Computed values

FeCoPt5 (space group R3m), +0.5% uniaxial strain along [0001]; DFT-PBEsol; magnetic moment per atom: 0.9 Bohr magnetons per atom